Calculated properties

Compound & Symmetry & System & Method & Remark & Result \\
\hline
sinoite (disilicon dinitride oxide) & - & Al-Al pair ($\mathrm{Al_{Si}}$–$\mathrm{Al_{Si}}$), charge +1, spin 3/2, about C1 symmetry, nucleus: N with 2 Si at 1.77 Å and 1 Al at 1.90 Å, 2.88 Å from the atom with the most spin & PBEsol on HSE06 geometries & not a gapped ground state in this method & isotropic hyperfine parameter A$_{iso}$ of ¹⁴N 3.58 MHz; ¹⁴N anisotropic hyperfine constant b (A∥ = a + 2b) 7.20 MHz; ¹⁴N quadrupole coupling constant e²qQ/h 1.94 MHz; net spin within the atom's Voronoi cell 0.466 electrons \\
gas-phase proton-transfer reaction ReF$_6$ + HCl → ReClF$_5$ + HF & - & - & CCSD(T)//ωB97X-D3(BJ) & the same calculation in ωB97M-V missed its lab check on transition metals' reaction enthalpies; strong spin-orbit coupling is left out & enthalpy change from reactants to products at 298 K 2.0 kJ mol⁻¹ \\
o-hafnia & Pca2$_1$, no. 29 & Sc-N pair ($\mathrm{Sc_{Hf}}$–$\mathrm{N_{O}}$), charge +1, spin 1/2, on the O site with 3 Hf at a mean 2.10 Å, about C1 symmetry, nucleus: Hf with 7 O at 2.09 to 2.29 Å, 3.08 Å from the atom with the most spin & DD-PBE0 on HSE06 geometries & the electron may be partly the host's own & net spin within the atom's Voronoi cell 0.009 electrons \\
indium arsenide & F$\bar{4}$3m, no. 216 & sheared along [11$\bar{2}$] on (111) with all other stress components relaxed to a constant 2 GPa hydrostatic tension, stress and strain in excess of their hydrostatic values & r²SCAN & - & relative change in shear-plane spacing at 42% shear strain -2.0 %; relative change in shear-plane spacing at 45.5% shear strain -2.5 %; relative change in shear-plane spacing at 49% shear strain -3.0 % \\
amorphous indium gallium zinc oxide with an atomic ratio of In:Ga:Zn = 3:1:1 & - & O atom (neighbours Ga at 1.90 Å (which has 4 O), In at 2.08 Å (5 O), In at 2.19 Å (6 O); 2.47 Å from the defect) at interstitial H (charge -1; as H on metal; nearest metals Zn at 1.6 Å, Ga at 1.8 Å, In at 3.1 Å, In at 3.3 Å and In at 3.3 Å) & LAK ΔSCF on r²SCAN geometries & not checked against measurements; a learned potential made the glass; usually not the lowest form at this charge; without the cell's charged background, about 0.2 eV higher per unit of positive charge & O 1s XPS binding energy shift vs. the mean over O atoms in the defect-free film -0.63 eV \\
reaction Zr(cyclo[C(CH3)CHCCHCH])(CH3O)(MeCp)(CH3)* → Zr(CH3O)(MeCp)(CH3)* + cyclo[C(CH3)CHCCHCH]* on Al-terminated D023-ZrAl3(110) & - & - & r²SCAN+rVV10//rev-vdW-DF2 & this method puts whole depositions too far uphill & reaction energy at infinite separation of the adsorbed species -0.04 eV \\
(110) surface of molybdenum, initially bare, with 7.2 bromine atoms added per square nanometer & - & recoil ejection of MoBr2 from the surface, outward-normal kick to the whole MoBr$_2$ group incl. shared ligands, 10 Mo-Mo and 4 Br-Mo bonds to the surface, Mo 2.08 Å below the highest atom, 0.84 nm² cell, 0 K, single trajectory at 9.642 eV recoil & r²SCAN molecular dynamics & - & surface-normal KE of MoBr$_2$ at 21.74 fs 8.21 eV; surface-normal KE of MoBr$_2$ at 43.38 fs 6.28 eV; surface-normal KE of MoBr$_2$ at 67.98 fs 4.52 eV; surface-normal KE of MoBr$_2$ at 95.99 fs 3.17 eV; surface-normal KE of MoBr$_2$ at 130.53 fs 2.02 eV; surface-normal KE of MoBr$_2$ at 178.53 fs 1.05 eV \\
ordered Hf$_{0.5}$Zr$_{0.5}$O$_2$ & Pc, no. 7 & Ti-C pair ($\mathrm{Ti_{Hf}}$–$\mathrm{C_{O}}$), polar orthorhombic phase, Hf and Zr in alternate (001) planes, charge -1, spin 1/2, on the O site with 2 Hf and 1 Zr at a mean 2.11 Å, about C1 symmetry, nucleus: Hf with 6 O at 2.04 to 2.27 Å and 1 C at 2.25 Å, 2.25 Å from the atom with the most spin & PBEsol on HSE06 geometries & this charge is never the stable one & net spin within the atom's Voronoi cell 0.007 electrons \\
amorphous indium zinc oxide with an atomic In:Zn ratio of 5:1 & - & O atom (neighbours In at 2.02 Å (which has 5 O), In at 2.09 Å (5 O), In at 2.10 Å (3 O); 2.88 Å from the defect) at an O vacancy (charge 0; the missing O was bonded to 1 In and 2 Zn; nearest metals In at 1.7 Å, Zn at 1.7 Å, Zn at 2.6 Å, In at 3.5 Å and In at 3.6 Å), smeared by 1 eV, energy axis anchored to the peak position measured for ZnO & r²SCAN with a full core hole & such values missed their lab check; a learned potential made the glass & X-ray absorption onset E$_{onset}$ at the O K edge (0.25 Mb criterion) 531.24 eV; center of gravity of the O K-edge absorption from 528 to 548 eV 538.32 eV; energy position of peak 1 of 4 in the O K-edge X-ray absorption near-edge structure 534.1 eV; hν at the 2nd of 4 O K-edge absorption maxima 538.0 eV; hν at O K-edge XAS peak 3 of 4 540.6 eV; O K-edge XANES peak energy (peak 4 of 4) 546.9 eV \\
monoclinic zirconium dioxide & P2$_1$/c, no. 14 & Rh substituting for Zr ($\mathrm{Rh_{Zr}}$), charge 0, spin 1/2, about C1 symmetry, nucleus: Zr with 7 O at 2.06 to 2.28 Å, 3.41 Å from the atom with the most spin & PBEsol on HSE06 geometries & not checked against measurements & quadrupole interaction constant eQV_zz/h for zirconium-91 -22.4 MHz \\
P-doped In$_2$O$_3$ (Ia-3, 9.5×10²⁰ cm⁻³, 3.12% of In sites substituted) & - & dopants: neutral and periodic, site neighbors: 6 O, lattice: undoped r2SCAN, site symmetry: 2, SOC: off & HSE06 on r²SCAN geometries & this method missed its lab check & E$_F$ − E$_{VBM}$ 4.076 eV; upward shift of the absorption onset energy 1.516 eV; electron optical effective mass 0.434 m_0; Drude plasma frequency 2.46 eV \\
Hf(CH$_3$)$_2$* → Hf(CH$_3$)* + CH$_3$* on the Si-terminated HfSi(210) surface (b < c < a) & - & - & rev-vdW-DF2 & - & transition-state Hf–C bond length for the bond being broken 3.93 Å; magnitude of the imaginary frequency at the transition state in the rigid-slab approximation 130 cm^-1; q$_{ads}$(TS), net Bader charge -0.23 e; zero-point energy correction to the forward activation energy 0.00 eV \\
an O vacancy near the interface of Al2O3 on Ge(001) & - & 0.4 Å into the amorphous Al2O3 from interface 1, the upper (001) face of Ge against Al2O3, at a site bonded to 1 Al + 2 Ge & TASK & one site in one model; shallow levels aren't counted & charge state stable for all Fermi levels in the Ge band gap 0.00 e \\
elementary step *Al(CH$_3$CH(CH$_2$)CH$_3$)2Cl → *Al(CH$_3$CH(CH$_2$)CH$_3$)2 + *Cl over the Al-terminated NiAl (100) facet & - & - & harmonic transition-state theory on optB88-vdW//rev-vdW-DF2 & the same calculation in rev-vdW-DF2 missed its lab check on barriers & lg(k$_{fwd}$/s⁻¹) at 200 °C 10.7; lg(k$_{fwd}$/s⁻¹) at 300 °C 11.1; lg(k$_{fwd}$/s⁻¹) at 400 °C 11.4; log₁₀(k_−1/s⁻¹), reverse step, per site with θ = 1 for each reacting adsorbate, T = 300 °C 9.9; common logarithm of the reaction probability per molecule striking the surface from the gas at 300 °C 0.0 \\
H_i near the a-ZrO$_2$/a-Al$_2$O$_3$ interface & - & host a-Al$_2$O$_3$, depth from interface 2: 4.7 Å, bonded neighbors: 1 O at q = +1, 2 Al at q = -1 & HSE06 & one site in one model; its depth differs with its charge; this method missed its lab check; includes rebonding & configuration coordinate displacement ΔQ for the +1/-1 transition 8.4 amu^½ Å \\
wurtzite AlN & P63mc & Be on Al's site next to Sc on Al's site, charge 0, spin 1/2, about C1 symmetry, nucleus: N with 4 Al at 1.89 to 1.90 Å, 2.88 Å from the atom with the most spin & HSE06 & - & ¹⁴N A-tensor eigenvalue of smallest magnitude 1.25 MHz; nitrogen-14 hyperfine interaction tensor eigenvalue with the middle absolute value 1.29 MHz; principal ¹⁴N hyperfine coupling constant of largest magnitude 8.85 MHz; core-polarization correction to the ¹⁴N Fermi-contact hyperfine coupling -2.36 MHz \\